Calculated properties

Compound; System; Method; Remark; Bader charge of the reacting O atom at the transition state [e]; Bader charge of the reacting Ru atom at the transition state [e]; Bader charge of the reacting C atom at the transition state [e]
amorphous SiO2 with 4.1 OH/nm²; "reaction [C2H3O2]* + Ru(tmm)(CO)3 → [C2H3O2]Ru(tmm)(CO)2* + CO (Ru(tmm)(CO)3 = tricarbonyl(trimethylenemethane)ruthenium) at a full inhibitor layer of acetic acid (bound by AcOH + OH* → C2H3O2* + H2O; 3.4 per nm²), less one molecule per cell,, 1.45 nm² cell"; r²SCAN+rVV10; "an unconfirmed saddle; one patch of a glass that a learned potential made; the slab has a lower form"; -1.24; 0.90; 1.16